Relaxed structures from a DFT study of these cases:
- S on N's site with added H near the interface of Al2O3 on GaN(0001)
- S on N's site near the interface of Al2O3 on GaN(0001)

They can include metastable forms and reference structures, such as a clean host or a free molecule. Learned potentials proposed many of the starting structures, and made any amorphous part.

A periodic cell (Al52Ga75H5N74O79S, charge +1, net moment 1 μB), relaxed in r2SCAN:
286
Lattice="11.4785 0 0 -0.4415 11.47 0 -0.3313 -0.3754 23.6772" pbc="T T T"
N 7.853 5.5 0.027
N 0.794 10.093 0.026
N 8.733 2.457 0.094
N 2.526 4.008 0.074
N 10.948 4.791 0.114
N 4.751 6.268 0.149
N 6.962 8.557 0.147
N 6.539 0.175 0.225
N 0.335 1.685 0.164
N 1.684 7.068 0.242
N 3.908 9.371 0.18
N 10.04 7.841 0.278
N 9.153 10.891 0.28
Ga 5.16 1.485 0.661
Ga 2.157 2.188 0.67
Ga 10.471 3.004 0.733
Ga 7.355 3.739 0.659
Ga 4.322 4.472 0.722
Ga 2.545 10.628 0.731
Ga 8.299 0.735 0.84
Ga 1.222 5.247 0.778
Ga 9.565 6.014 0.776
Ga 6.553 6.754 0.76
Ga 3.489 7.578 0.791
Ga 0.336 8.366 0.809
Ga 5.67 9.832 0.817
Ga 10.964 11.338 0.782
Ga 8.682 9.087 0.878
N 2.112 2.188 2.642
N 5.186 1.444 2.656
N 10.499 2.961 2.687
N 7.402 3.73 2.666
N 4.328 4.494 2.685
N 1.228 5.267 2.737
N 9.595 6.03 2.726
N 6.527 6.791 2.726
N 3.45 7.571 2.731
N 0.344 8.345 2.746
N 2.541 10.622 2.701
N 10.952 11.374 2.726
N 8.288 0.693 2.771
N 8.723 9.093 2.804
N 5.652 9.859 2.757
Ga 3.435 0.934 3.33
Ga 0.353 1.695 3.328
Ga 5.649 3.213 3.319
Ga 2.577 3.956 3.278
Ga 10.906 4.745 3.305
Ga 7.833 5.502 3.347
Ga 4.762 6.275 3.342
Ga 1.681 7.08 3.325
Ga 6.509 0.188 3.357
Ga 8.728 2.483 3.356
Ga 10.057 7.807 3.377
Ga 6.957 8.57 3.396
Ga 3.874 9.363 3.358
Ga 0.795 10.12 3.389
Ga 9.179 10.885 3.387
N 2.586 3.963 5.237
N 6.52 0.182 5.31
N 3.425 0.937 5.299
N 0.344 1.673 5.288
N 8.748 2.467 5.321
N 5.654 3.219 5.288
N 10.896 4.753 5.26
N 7.84 5.517 5.308
N 4.752 6.29 5.308
N 1.672 7.077 5.281
N 10.066 7.805 5.339
N 6.968 8.585 5.344
N 3.87 9.358 5.316
N 0.786 10.106 5.341
N 9.185 10.876 5.341
Ga 1.227 5.253 5.634
Ga 5.189 1.444 5.941
Ga 7.416 3.733 5.942
Ga 4.331 4.494 5.908
Ga 6.524 6.796 5.943
Ga 3.434 7.573 5.938
Ga 5.64 9.87 5.947
Ga 11.388 -0.088 5.982
Ga 8.291 0.677 5.951
Ga 2.099 2.2 5.958
Ga 10.518 2.961 5.964
Ga 9.598 6.027 5.951
Ga 0.345 8.326 5.976
Ga 8.745 9.089 5.971
Ga 2.548 10.628 5.965
H 0.791 3.484 6.837
N -0.083 -0.071 7.946
N 8.288 0.645 7.908
N 5.187 1.44 7.897
N 7.435 3.733 7.901
N 4.364 4.492 7.867
S 1.214 5.277 7.948
N 9.552 6.034 7.918
N 6.515 6.82 7.892
N 3.454 7.606 7.9
N 0.331 8.367 7.944
N 8.77 9.084 7.925
N 5.651 9.883 7.898
N 2.541 10.605 7.922
N 2.129 2.135 7.957
N 10.47 2.915 7.963
Ga 5.682 3.212 8.508
Ga 4.759 6.298 8.505
Ga 6.983 8.615 8.519
Ga 3.906 9.385 8.546
Ga 6.52 0.19 8.559
Ga 3.457 0.875 8.601
Ga 8.7 2.402 8.559
Ga 7.788 5.538 8.565
Ga 10.062 7.791 8.603
Ga 0.778 10.136 8.621
Ga 9.195 10.872 8.582
Ga 0.348 1.67 8.661
Ga 2.779 3.786 8.657
Ga 10.623 4.674 8.705
Ga 1.742 7.339 8.704
N 5.641 3.252 10.434
N 4.778 6.318 10.426
N 6.493 0.244 10.505
N 8.739 2.44 10.497
N 7.81 5.533 10.529
N 6.992 8.664 10.451
N 3.862 9.374 10.488
N 9.223 10.883 10.529
N 3.41 0.916 10.554
N 2.626 3.957 10.566
N 10.846 4.732 10.618
N 1.706 7.06 10.624
N 10.075 7.747 10.556
N 0.805 10.024 10.585
N 0.353 1.637 10.652
Ga 1.225 5.216 11.011
Ga 7.399 3.716 11.069
Ga 4.409 4.558 11.115
Ga 6.512 6.874 11.089
Ga 3.515 7.597 11.134
Ga 8.773 9.109 11.107
Ga 5.642 9.923 11.079
Ga 8.28 0.653 11.197
Ga 5.161 1.516 11.181
Ga 10.467 2.899 11.199
Ga 2.544 10.605 11.227
Ga 2.134 2.187 11.26
Ga 9.515 6.033 11.324
Ga 0.324 8.259 11.307
Ga -0.512 11.268 11.318
H 8.312 0.582 12.728
O 1.097 5.035 12.838
O 6.589 7.398 12.847
O 4.8 1.949 12.942
O 7.322 3.37 12.886
O 4.801 4.792 12.939
O 3.893 7.512 12.921
O 9.079 8.964 12.932
O 5.336 10.002 12.889
O 1.83 2.456 13.079
O 10.39 2.994 13.113
O -0.246 10.707 13.104
O 2.558 10.837 13.103
O 9.023 6.134 13.159
O 0.221 7.858 13.19
Al 8.142 7.684 13.69
Al 5.607 3.308 13.764
Al 0.5 3.604 13.819
Al 5.305 8.392 13.834
Al 8.716 2.907 13.918
Al 4.04 6.068 13.948
Al 0.843 6.38 13.956
Al 4.167 10.899 13.953
Al 10.567 9.208 14.101
Al 1.132 11.15 14.324
Al 2.83 2.412 14.568
O 8.647 1.328 14.76
O -0.288 5.229 14.831
O 2.433 6.193 14.77
Al 9.337 5.742 14.942
O 6.967 8.63 14.87
O 5.528 0.485 15.017
O 4.119 3.607 15.003
O 4.255 9.429 14.987
O 5.09 6.865 15.084
O 9.646 7.633 15.114
O 3.037 0.747 15.229
O 0.412 0.796 15.182
O 6.659 2.983 15.236
O 8.979 4.022 15.207
O 0.707 9.635 15.242
O 9.437 10.252 15.231
Al 10.14 0.508 15.382
O 1.352 3.162 15.386
Al 7.021 1.175 15.606
O 7.53 5.95 15.665
Al 7.957 9.65 15.966
Al 6.506 7.325 16.151
Al 7.458 4.229 16.308
Al 4.496 0.847 16.511
Al 2.422 6.501 16.519
Al -0.156 5.067 16.641
O 7.246 11.104 16.574
Al 0.614 1.979 16.652
Al 4.343 3.972 16.737
Al 4.07 9.167 16.677
O 10.318 1.445 16.854
O 0.743 6.508 16.89
O 2.586 8.225 16.851
Al 0.976 9.108 16.899
O 9.733 5.832 16.964
Al 9.621 7.617 17.039
O 7.969 8.276 17.097
O 6.139 1.452 17.217
O 3.802 2.376 17.277
O 5.918 4.535 17.376
O 3.226 5.221 17.422
O 5.328 8.065 17.363
O 10.766 8.912 17.442
O -0.023 3.559 17.521
O 3.974 10.763 17.468
O 8.499 3.83 17.786
Al 9.556 2.47 18.039
Al 7.138 0.384 18.095
O 1.507 1.402 18.126
O 1.555 9.865 18.478
Al 9.056 5.369 18.706
O 8.486 1.203 18.771
Al 3.285 2.326 18.966
O 9.695 7.228 19.007
Al 5.068 7.686 19.076
Al 10.267 9.317 19.124
Al 1.528 -0.014 19.212
Al 5.885 4.646 19.208
O 5.901 10.803 19.26
O -0.634 11.03 19.312
Al 0.303 3.475 19.396
O 2.125 3.685 19.352
Al 2.921 5.327 19.376
O 4.64 6.02 19.432
O 3.743 8.822 19.429
O 8.675 10.133 19.352
Al 4.088 10.663 19.366
O 10.559 2.203 19.513
O 10.701 4.966 19.462
O 1.668 6.65 19.454
O 3.391 0.612 19.603
Al 9.857 0.508 19.681
O 4.794 3.278 19.663
O 7.529 5.221 19.706
Al 1.941 8.453 19.651
Al -0.196 6.675 19.819
O 6.501 8.099 19.938
Al 7.109 9.694 19.866
O 0.112 8.512 20.08
O 1.577 -0.274 21.137
O 6.724 2.084 21.325
O 0.53 3.626 21.315
O 3.034 5.144 21.301
O 3.978 10.631 21.324
O 9.319 0.634 21.412
Al 5.233 2.938 21.541
O 5.8 4.77 21.517
O 2.037 8.655 21.471
O 3.399 2.292 21.55
O 8.954 3.861 21.574
Al 7.596 5.136 21.641
O 10.785 6.328 21.56
O 7.235 9.765 21.636
Al 3.164 0.463 21.668
O 8.018 6.924 21.724
O 4.829 7.65 21.737
O 10.02 9.272 21.731
Al 0.473 9.597 21.757
Al 8.338 2.135 21.881
Al 2.23 3.648 21.859
Al 10.6 4.527 21.903
Al 6.63 8.074 21.884
Al 4.476 5.902 21.961
Al 3.664 9.011 22.002
Al 9.624 7.535 22.13
Al 8.758 10.483 22.138
H -0.019 1.28 22.82
H 6.244 -0.231 22.881
H 1.348 6.718 22.898
N 3.095 0.51 23.641
N 5.263 2.863 23.636

A periodic cell (Al52Ga75H5N74O79S, charge +2), relaxed in r2SCAN:
286
Lattice="11.4785 0 0 -0.4415 11.47 0 -0.3313 -0.3754 23.6772" pbc="T T T"
N 7.853 5.5 0.027
N 0.796 10.093 0.025
N 8.737 2.458 0.096
N 2.53 4.008 0.067
N 10.95 4.792 0.114
N 4.753 6.267 0.148
N 6.965 8.557 0.148
N 6.543 0.174 0.222
N 0.338 1.686 0.165
N 1.686 7.069 0.238
N 3.91 9.37 0.176
N 10.041 7.842 0.279
N 9.156 10.892 0.279
Ga 7.355 3.739 0.649
Ga 5.164 1.484 0.65
Ga 2.164 2.189 0.657
Ga 10.475 3.005 0.726
Ga 4.323 4.471 0.716
Ga 2.548 10.627 0.722
Ga 8.301 0.734 0.832
Ga 1.228 5.248 0.764
Ga 9.565 6.016 0.766
Ga 6.553 6.754 0.754
Ga 3.492 7.578 0.782
Ga 0.338 8.366 0.802
Ga 5.672 9.832 0.809
Ga 10.968 11.337 0.774
Ga 8.683 9.089 0.873
N 2.124 2.189 2.635
N 5.194 1.443 2.653
N 10.507 2.963 2.692
N 7.402 3.733 2.664
N 4.328 4.494 2.686
N 1.238 5.271 2.73
N 9.596 6.034 2.723
N 6.53 6.793 2.724
N 3.454 7.572 2.726
N 0.347 8.345 2.744
N 2.545 10.621 2.697
N 10.957 11.375 2.726
N 8.293 0.694 2.77
N 8.727 9.098 2.804
N 5.656 9.86 2.755
Ga 6.514 0.187 3.346
Ga 3.445 0.93 3.315
Ga 0.372 1.692 3.307
Ga 8.726 2.485 3.332
Ga 5.649 3.214 3.307
Ga 2.578 3.955 3.273
Ga 10.917 4.759 3.276
Ga 7.834 5.504 3.335
Ga 4.765 6.277 3.331
Ga 1.687 7.084 3.313
Ga 3.879 9.363 3.346
Ga 10.059 7.811 3.367
Ga 6.961 8.572 3.387
Ga 0.801 10.12 3.379
Ga 9.185 10.888 3.38
N 2.572 3.955 5.247
N 10.919 4.771 5.246
N 6.532 0.183 5.31
N 3.44 0.928 5.289
N 0.377 1.691 5.285
N 8.759 2.476 5.316
N 5.654 3.22 5.286
N 7.842 5.517 5.303
N 4.753 6.288 5.301
N 1.676 7.082 5.276
N 10.066 7.806 5.337
N 6.975 8.587 5.34
N 3.877 9.356 5.309
N 0.789 10.11 5.337
N 9.194 10.887 5.347
Ga 1.242 5.266 5.622
Ga 10.55 2.988 5.817
Ga 8.295 0.684 5.933
Ga 5.198 1.442 5.93
Ga 2.13 2.19 5.943
Ga 7.414 3.738 5.921
Ga 4.326 4.497 5.895
Ga 9.596 6.03 5.935
Ga 6.523 6.8 5.932
Ga 3.438 7.573 5.927
Ga 5.644 9.868 5.934
Ga -0.076 -0.08 5.973
Ga 0.345 8.328 5.965
Ga 8.749 9.094 5.964
Ga 2.555 10.623 5.955
H 10 2.028 7.737
N -0.073 -0.069 7.948
N 8.306 0.675 7.916
N 5.199 1.44 7.891
N 2.163 2.141 7.926
N 10.591 2.86 7.862
N 7.397 3.76 7.895
N 4.341 4.505 7.857
S 1.155 5.212 7.926
N 9.532 6.013 7.907
N 6.503 6.829 7.885
N 3.434 7.591 7.892
N 0.325 8.348 7.934
N 8.77 9.089 7.925
N 5.645 9.877 7.889
N 2.539 10.602 7.915
Ga 5.628 3.227 8.506
Ga 4.749 6.305 8.502
Ga 6.98 8.618 8.517
Ga 3.893 9.371 8.54
Ga 6.505 0.166 8.553
Ga 3.472 0.867 8.591
Ga 7.764 5.563 8.573
Ga 10.058 7.782 8.599
Ga 0.784 10.11 8.617
Ga 9.208 10.866 8.599
Ga 0.476 1.619 8.693
Ga 8.426 2.404 8.7
Ga 2.765 3.792 8.651
Ga 10.569 4.654 8.708
Ga 1.722 7.295 8.682
N 5.638 3.252 10.43
N 4.773 6.314 10.422
N 6.988 8.666 10.447
N 6.497 0.239 10.496
N 3.411 0.911 10.543
N 8.721 2.443 10.546
N 7.801 5.538 10.532
N 10.071 7.734 10.549
N 3.857 9.366 10.478
N 9.222 10.88 10.539
N 2.621 3.949 10.56
N 10.828 4.702 10.6
N 1.696 7.04 10.603
N 0.803 10.012 10.579
N 0.367 1.628 10.656
Ga 1.216 5.203 11.005
Ga 7.371 3.748 11.115
Ga 4.399 4.558 11.12
Ga 6.5 6.882 11.095
Ga 3.503 7.59 11.127
Ga 8.77 9.098 11.111
Ga 5.632 9.915 11.081
Ga 8.269 0.621 11.231
Ga 5.162 1.51 11.178
Ga 10.477 2.882 11.216
Ga 2.543 10.598 11.226
Ga 2.153 2.183 11.281
Ga 9.509 6.03 11.333
Ga 0.323 8.245 11.303
Ga -0.508 11.249 11.329
H 8.293 0.562 12.757
O 1.068 5.03 12.825
O 6.587 7.402 12.847
O 4.805 1.936 12.932
O 7.312 3.369 12.905
O 4.796 4.784 12.939
O 3.892 7.515 12.91
O 9.079 8.955 12.929
O 5.327 10.012 12.885
O 1.829 2.459 13.086
O 10.383 2.984 13.114
O -0.249 10.703 13.107
O 2.549 10.835 13.093
O 9.02 6.124 13.158
O 0.22 7.847 13.179
Al 8.141 7.679 13.7
Al 5.594 3.293 13.782
Al 0.491 3.606 13.832
Al 5.301 8.403 13.837
Al 8.707 2.903 13.937
Al 4.044 6.073 13.94
Al 0.839 6.375 13.957
Al 4.155 10.915 13.959
Al 10.565 9.199 14.11
Al 1.131 11.136 14.332
Al 2.817 2.401 14.585
O 8.649 1.319 14.758
O -0.286 5.216 14.831
O 2.435 6.179 14.754
O 6.964 8.634 14.869
O 5.533 0.49 15.019
O 4.12 3.585 15.004
Al 9.337 5.739 14.951
O 4.251 9.438 14.984
O 5.087 6.871 15.079
O 9.643 7.629 15.107
O 3.046 0.727 15.217
O 0.416 0.784 15.195
O 6.667 2.977 15.239
O 8.981 4.021 15.214
O 0.7 9.614 15.235
O 9.434 10.248 15.23
Al 10.142 0.503 15.391
O 1.348 3.153 15.389
Al 7.025 1.17 15.616
O 7.528 5.95 15.658
Al 7.954 9.651 15.969
Al 6.504 7.326 16.151
Al 7.455 4.231 16.312
Al 4.504 0.843 16.518
Al 2.43 6.502 16.505
Al -0.149 5.077 16.646
O 7.25 11.105 16.581
Al 0.609 1.982 16.664
Al 4.338 3.966 16.739
Al 4.073 9.169 16.676
O 2.595 8.222 16.842
O 10.313 1.461 16.852
O 0.742 6.536 16.852
Al 0.972 9.08 16.895
O 9.736 5.832 16.96
Al 9.616 7.616 17.045
O 7.965 8.272 17.095
O 6.141 1.452 17.223
O 3.796 2.369 17.272
O 5.914 4.535 17.37
O 3.216 5.215 17.413
O 5.328 8.065 17.361
O 10.759 8.912 17.439
O -0.006 3.572 17.525
O 3.978 10.762 17.47
O 8.496 3.834 17.788
Al 9.544 2.47 18.047
Al 7.136 0.383 18.104
O 1.509 1.404 18.131
O 1.551 9.854 18.47
Al 9.055 5.37 18.709
O 8.484 1.202 18.778
Al 3.28 2.32 18.965
O 9.692 7.222 19.004
Al 5.068 7.684 19.074
Al 10.27 9.324 19.12
Al 1.532 -0.022 19.207
Al 5.882 4.645 19.204
O 5.902 10.799 19.264
O -0.632 11.034 19.307
Al 0.304 3.476 19.397
O 2.127 3.683 19.36
Al 2.917 5.328 19.373
O 4.637 6.018 19.425
O 1.66 6.648 19.441
O 3.742 8.818 19.431
O 8.678 10.133 19.355
Al 4.091 10.659 19.369
O 10.558 2.205 19.51
O 10.697 4.966 19.468
O 3.391 0.606 19.602
Al 1.939 8.45 19.648
Al 9.86 0.509 19.684
O 4.796 3.273 19.656
O 7.525 5.221 19.705
Al -0.2 6.676 19.823
O 6.502 8.096 19.937
Al 7.112 9.69 19.866
O 0.108 8.511 20.079
O 1.579 -0.279 21.134
O 6.724 2.08 21.329
O 0.529 3.623 21.316
O 3.031 5.15 21.298
O 3.98 10.628 21.324
O 9.323 0.635 21.416
O 3.402 2.29 21.548
Al 5.233 2.935 21.531
O 5.798 4.766 21.516
O 2.036 8.648 21.47
O 8.953 3.861 21.575
Al 7.594 5.135 21.635
O 10.786 6.33 21.563
O 7.238 9.762 21.637
Al 3.166 0.46 21.66
O 8.018 6.922 21.725
O 4.831 7.647 21.738
O 10.023 9.271 21.736
Al 2.232 3.648 21.846
Al 0.473 9.594 21.753
Al 8.34 2.134 21.879
Al 10.599 4.527 21.898
Al 6.631 8.072 21.881
Al 4.476 5.9 21.958
Al 3.665 9.007 21.994
Al 9.623 7.536 22.128
Al 8.76 10.482 22.135
H -0.018 1.281 22.82
H 6.248 -0.232 22.878
H 1.351 6.723 22.894
N 3.099 0.509 23.638
N 5.264 2.862 23.637

A periodic cell (Al52Ga75H5N74O79S, charge +2), relaxed in r2SCAN:
286
Lattice="11.4785 0 0 -0.4415 11.47 0 -0.3313 -0.3754 23.6772" pbc="T T T"
N 7.844 5.504 0.02
N 0.788 10.098 0.027
N 8.726 2.461 0.091
N 2.52 4.008 0.072
N 10.941 4.795 0.113
N 4.744 6.268 0.147
N 6.956 8.559 0.145
N 6.53 0.176 0.217
N 0.329 1.69 0.167
N 1.677 7.071 0.239
N 3.901 9.372 0.177
N 10.034 7.846 0.276
N 9.151 10.894 0.278
Ga 7.343 3.744 0.64
Ga 5.153 1.487 0.652
Ga 2.151 2.191 0.666
Ga 10.463 3.008 0.724
Ga 4.313 4.474 0.717
Ga 2.54 10.63 0.725
Ga 8.29 0.733 0.822
Ga 1.218 5.25 0.766
Ga 9.555 6.021 0.761
Ga 6.544 6.757 0.752
Ga 3.483 7.58 0.783
Ga 0.33 8.37 0.802
Ga 5.664 9.833 0.809
Ga 10.96 11.343 0.779
Ga 8.675 9.092 0.87
N 2.103 2.191 2.647
N 7.382 3.741 2.649
N 5.178 1.446 2.654
N 10.487 2.97 2.689
N 4.312 4.497 2.687
N 1.227 5.274 2.731
N 9.582 6.043 2.713
N 6.517 6.796 2.721
N 3.444 7.574 2.726
N 0.339 8.352 2.744
N 2.535 10.625 2.702
N 10.948 11.386 2.732
N 8.278 0.69 2.756
N 8.715 9.102 2.8
N 5.644 9.861 2.752
Ga 6.501 0.188 3.343
Ga 3.429 0.935 3.321
Ga 0.346 1.706 3.323
Ga 8.698 2.485 3.309
Ga 5.636 3.219 3.306
Ga 2.564 3.958 3.279
Ga 10.901 4.768 3.271
Ga 7.823 5.508 3.33
Ga 4.754 6.278 3.333
Ga 1.677 7.087 3.313
Ga 3.869 9.364 3.348
Ga 10.049 7.817 3.361
Ga 6.95 8.574 3.385
Ga 0.79 10.126 3.383
Ga 9.174 10.893 3.375
N 10.896 4.783 5.232
N 6.515 0.18 5.302
N 3.417 0.936 5.301
N 0.326 1.722 5.32
N 8.698 2.467 5.273
N 5.635 3.224 5.281
N 2.554 3.953 5.259
N 7.834 5.522 5.295
N 4.743 6.285 5.303
N 1.668 7.083 5.275
N 10.061 7.821 5.327
N 6.966 8.588 5.338
N 3.867 9.357 5.312
N 0.779 10.121 5.344
N 9.19 10.89 5.339
Ga 1.218 5.266 5.617
Ga 10.444 3.009 5.81
Ga 8.284 0.679 5.929
Ga 5.189 1.445 5.923
Ga 2.096 2.191 5.946
Ga 7.394 3.744 5.922
Ga 4.312 4.494 5.903
Ga 9.586 6.049 5.93
Ga 6.516 6.8 5.929
Ga 3.432 7.572 5.928
Ga 5.637 9.869 5.937
Ga 11.387 -0.066 5.973
Ga 0.339 8.331 5.958
Ga 8.741 9.101 5.958
Ga 2.548 10.623 5.957
N 10.379 3.106 7.804
N 8.313 0.652 7.893
N 5.209 1.44 7.884
H -0.139 2.78 7.884
N 7.453 3.734 7.886
N 4.358 4.479 7.866
S 1.208 5.223 7.926
N 9.523 6.09 7.898
N 6.507 6.82 7.881
N 3.452 7.594 7.894
N 0.336 8.327 7.933
N 8.767 9.102 7.918
N 5.655 9.883 7.891
N 2.548 10.598 7.923
N -0.065 -0.115 7.959
N 2.123 2.125 7.957
Ga 6.541 0.182 8.546
Ga 8.705 2.398 8.546
Ga 5.697 3.215 8.497
Ga 4.759 6.291 8.499
Ga 6.983 8.612 8.511
Ga 3.916 9.369 8.543
Ga 3.515 0.857 8.593
Ga 7.778 5.547 8.556
Ga 10.05 7.818 8.603
Ga 0.811 10.05 8.625
Ga 9.191 10.868 8.594
Ga 2.787 3.774 8.678
Ga 10.601 4.798 8.714
Ga 1.747 7.287 8.687
Ga 0.649 1.339 8.887
N 5.663 3.245 10.418
N 4.789 6.31 10.42
N 7.001 8.657 10.443
N 6.519 0.233 10.49
N 3.427 0.906 10.546
N 8.775 2.435 10.468
N 7.823 5.528 10.52
N 3.872 9.364 10.483
N 9.238 10.874 10.537
N 2.644 3.942 10.582
N 10.858 4.729 10.608
N 1.716 7.04 10.609
N 10.084 7.742 10.554
N 0.816 10.007 10.592
N 0.402 1.603 10.739
Ga 1.242 5.205 11.021
Ga 7.42 3.711 11.06
Ga 4.436 4.552 11.116
Ga 6.521 6.868 11.088
Ga 3.525 7.586 11.13
Ga 8.774 9.096 11.116
Ga 5.654 9.914 11.076
Ga 8.297 0.652 11.194
Ga 5.197 1.506 11.166
Ga 10.484 2.9 11.199
Ga 2.561 10.591 11.237
Ga 2.212 2.188 11.339
Ga 9.518 6.034 11.338
Ga 0.336 8.233 11.314
Ga -0.515 11.212 11.377
H 8.335 0.607 12.723
O 1.094 5.027 12.84
O 6.598 7.395 12.842
O 4.823 1.935 12.911
O 7.336 3.354 12.868
O 4.814 4.78 12.938
O 3.901 7.503 12.915
O 9.088 8.955 12.935
O 5.343 9.998 12.882
O 1.844 2.462 13.123
O 10.397 2.987 13.101
O -0.238 10.685 13.134
O 2.562 10.842 13.104
O 9.03 6.127 13.16
O 0.232 7.843 13.19
Al 8.147 7.677 13.699
Al 5.61 3.29 13.76
Al 0.491 3.611 13.841
Al 5.313 8.386 13.836
Al 8.715 2.896 13.92
Al 4.052 6.059 13.946
Al 0.852 6.372 13.968
Al 4.177 10.895 13.95
Al 10.571 9.186 14.129
Al 1.143 11.141 14.354
Al 2.808 2.414 14.635
O 8.651 1.315 14.755
O -0.283 5.213 14.83
O 2.446 6.178 14.766
O 6.971 8.626 14.869
O 5.525 0.49 15.012
O 4.124 3.591 15.004
Al 9.343 5.734 14.95
O 4.262 9.426 14.983
O 5.099 6.861 15.079
O 9.658 7.628 15.112
O 3.03 0.735 15.244
O 0.411 0.79 15.195
O 6.673 2.977 15.22
O 8.987 4.013 15.203
O 9.438 10.241 15.241
O 0.711 9.619 15.251
Al 10.138 0.497 15.395
O 1.333 3.166 15.416
Al 7.023 1.168 15.606
O 7.538 5.946 15.654
Al 7.954 9.646 15.974
Al 6.511 7.319 16.154
Al 7.461 4.225 16.303
Al 4.5 0.839 16.516
Al 2.433 6.496 16.516
Al -0.148 5.061 16.645
O 7.243 11.101 16.576
Al 0.597 1.974 16.675
Al 4.348 3.966 16.74
Al 4.076 9.163 16.676
O 2.596 8.218 16.85
O 10.308 1.441 16.863
O 0.747 6.513 16.863
Al 0.98 9.088 16.908
O 9.739 5.825 16.959
Al 9.624 7.61 17.048
O 7.969 8.265 17.095
O 6.139 1.455 17.212
O 3.794 2.37 17.267
O 5.922 4.534 17.367
O 3.224 5.211 17.419
O 5.331 8.06 17.36
O 10.766 8.906 17.445
O -0.034 3.557 17.534
O 3.978 10.757 17.467
O 8.496 3.831 17.784
Al 9.548 2.471 18.048
Al 7.133 0.386 18.099
O 1.506 1.403 18.135
O 1.555 9.857 18.479
Al 9.053 5.366 18.708
O 8.479 1.204 18.777
Al 3.27 2.32 18.959
O 9.692 7.219 19.003
Al 5.067 7.684 19.075
Al 10.267 9.32 19.123
Al 1.528 -0.021 19.215
Al 5.881 4.645 19.204
O 8.674 10.131 19.349
O 5.898 10.804 19.261
O -0.635 11.031 19.309
Al 0.296 3.473 19.407
O 2.117 3.683 19.355
Al 2.917 5.322 19.376
O 4.636 6.018 19.428
O 1.661 6.647 19.445
O 3.741 8.818 19.433
Al 4.087 10.659 19.369
O 10.554 2.2 19.519
O 10.693 4.963 19.474
O 3.388 0.608 19.601
Al 9.854 0.506 19.682
O 4.785 3.278 19.651
O 7.523 5.221 19.702
Al 1.939 8.448 19.654
Al -0.2 6.674 19.824
O 6.499 8.1 19.937
Al 7.107 9.695 19.866
O 0.107 8.509 20.081
O 1.574 -0.276 21.138
O 6.716 2.083 21.324
O 0.524 3.623 21.32
O 3.028 5.145 21.299
O 3.975 10.63 21.326
O 9.315 0.634 21.413
O 3.395 2.291 21.548
Al 5.224 2.938 21.529
O 5.793 4.768 21.512
O 2.032 8.651 21.473
O 8.947 3.863 21.573
Al 7.589 5.137 21.633
O 10.783 6.331 21.564
O 7.233 9.765 21.636
Al 3.16 0.463 21.665
O 8.014 6.925 21.721
O 4.826 7.648 21.738
O 10.019 9.274 21.731
Al 0.468 9.597 21.755
Al 8.332 2.135 21.874
Al 2.226 3.646 21.853
Al 10.593 4.529 21.897
Al 6.626 8.074 21.879
Al 4.471 5.901 21.957
Al 3.66 9.009 21.997
Al 9.619 7.539 22.125
Al 8.756 10.484 22.135
H -0.024 1.284 22.823
H 6.229 -0.231 22.873
H 1.341 6.724 22.895
N 3.088 0.513 23.642
N 5.253 2.865 23.633
